Q: What does HSE12 give for the (100) surface of TaCo4Al3 (I4/mmm) (6.1 Å film) (remark: doubtful)?
A: The work function is 4.57 eV.

Task: estimate the PBEsol+DMFT result for the (100) surface of K2MnI5 (I4mm) (4.2 Å film).
Answer: largest lasting moment of a d shell in the paramagnet 4.373 μB and largest instantaneous moment of a d shell 4.447 μB

Q: What does r²SCAN give for a neutral Na-on-Ru antisite in NaSr2RuO6 (P21/c) (40-atom cell) (remark: doubtful)?
A: The largest spin moment on one atom is 0.733 μB.

Task: estimate the AM05 result for a Cd_In center in AgInSe2 (silver indium diselenide) (No. 166) (1 in 7) (remark: doubtful: it includes the strain energy of another functional's geometry).
Answer: substitution energy 0.48 eV

Task: estimate the r²SCAN result for a (110)-oriented surface of Heusler YAu2In (7.3 Å film).
Answer: surface energy 1.00 J/m2

Task: estimate the MACE-MPA-0 (machine-learned potential) result for a neutral Ta vacancy (site 1 of 2) in ZrTa4C5 (I4/mmm) (50-atom cell, from the pure elements).
Answer: defect formation energy 4.58 eV

Task: estimate the WC result for MgGa11Al2N4P10 (No. 1).
Answer: calculated widest gap near the Fermi level 0.582 eV and calculated gap between filled and empty levels 0.000 eV

Q: What does PBEsol give for a (110)-oriented surface of YAg2Al (No. 225) (4.8 Å film)?
A: The work function is 3.50 eV.

Q: What does HSE06 give for BaSrRhGe (No. 160)?
A: The density of states within about 0.2 eV of the Fermi level is 0.847 states/eV per atom.

Task: estimate the r²SCAN result for a (001)-oriented surface of Ni4Cu4Zn (No. 139) (5.3 Å film).
Answer: density of states within about 0.2 eV of the Fermi level 1.232 states/eV per atom

Q: What does PBEsol give for the (11-20) surface of KPtF6 (R-3m) (7.6 Å film)?
A: The work function is 8.21 eV.

Task: estimate the r2SCAN+rVV10 result for a (10-10)-oriented surface of Sn2NiF6 (No. 147) (5.1 Å film).
Answer: largest spin moment on one atom 1.748 μB

Q: What does r²SCAN give for the (100) surface of Ti3MoGa2 (Cmmm) (8.5 Å film)?
A: The surface energy is 2.24 J/m2.

Task: estimate the r2SCAN+D3(BJ) result for a sheet of Bi2Sb3GaTe9 (Cm) (2 layers).
Answer: cleavage energy 0.33 J/m2

Q: What does HSE06 give for a Ni_Al^0 center (next to 2 Al, 8 Cu and 2 Ti) in TiNiCu4Al2 (No. 47) (32-atom cell, from the pure elements) (remark: doubtful: it includes the strain energy of another functional's geometry)?
A: The defect formation energy is 0.00 eV.

Task: estimate the PBEsol result for Ta4Co7RuAl4 (P-43m).
Answer: net moment 0.38 μB/atom

Task: estimate the HSEsol result for a Cd_Au center in AuCr4GaS8 (No. 216) (1 in 4) (remark: not the ground state).
Answer: net spin moment of the cell 47.22 μB and largest spin moment on one atom 2.901 μB

Q: What does HSE06+D3 give for Sn5S2Se8 (No. 12)?
A: The calculated smallest direct gap is 1.616 eV.

Task: estimate the mBEEF result for a Ni_Al^0 center (8-fold site) in Ru2NiCuAl2 (No. 99) (24-atom cell).
Answer: density of states within about 0.4 eV of the Fermi level 0.820 states/eV per atom

Task: estimate the SevenNet-l3i5+D3(BJ) (machine-learned potential) result for a Se_Ge center in GeS2 (germanium(IV) sulfide) (No. 137) (1 in 8).
Answer: substitution energy 2.41 eV

Q: What does r2SCAN+rVV10 give for a (11-20)-oriented surface of FePt2Ni2 (No. 160) (8.0 Å film)?
A: The work function is 4.75 eV.

Q: What does PBEsol give for Mg3RhCu2In3 (No. 189)?
A: The lowest optical phonon at the zone centre (negative if imaginary) is 40.00 cm⁻¹.

Task: estimate the WC result for a neutral Ba vacancy in BaAg2Sn3 (P6/mmm) (36-atom cell).
Answer: density of states within about 0.4 eV of the Fermi level 0.365 states/eV per atom

Q: What does LDA give for a (100)-oriented surface of RuFeSi (No. 63) (3.8 Å film) (remark: doubtful)?
A: The work function is 5.20 eV.

Task: estimate the PBEsol+DMFT result for a (11-20)-oriented surface of Fe2Co2Ni (No. 160) (3.7 Å film).
Answer: largest lasting moment of a d shell in the paramagnet 2.726 μB and largest instantaneous moment of a d shell 2.887 μB

Q: What does rVV10 give for WMo4S10 (Cm)?
A: The lowest optical phonon at the zone centre (negative if imaginary) is 68.12 cm⁻¹.

Q: What does HSE12s+SOC give for the (110) surface of Ti2RuAu (P4/mmm) (4.3 Å film) (remark: doubtful: it includes the strain energy of another functional's geometry)?
A: The surface energy is 1.83 J/m2.

Q: What does LAK give for SnGeO3 (No. 148)?
A: The calculated band gap is 3.10 eV.

Q: What does PBEsol give for a Pt_Ir^0 center in Y2IrPt3Al4 (No. 115) (40-atom cell, from the pure elements)?
A: The defect formation energy is -0.50 eV.

Task: estimate the r²SCAN result for a Br_O center (site 1 of 5) in triclinic CaGe2O5 (1 in 20).
Answer: lattice constant a 5.576 Å, lattice constant b 5.547 Å, lattice constant c 7.437 Å, mean distance from the doped site to its 2 nearest neighbours 2.501 Å and change in volume per atom 9.308 %

Task: estimate the B1WC result for a V_Sb^0 center in In2AsSb (No. 26) (32-atom cell).
Answer: largest spin moment on one atom 0.073 μB

Q: What does r²SCAN give for Ta2O5 (tantalum(V) oxide) (No. 55)?
A: The lattice constant a is 5.643 Å, the lattice constant b is 12.02 Å and the lattice constant c is 3.569 Å.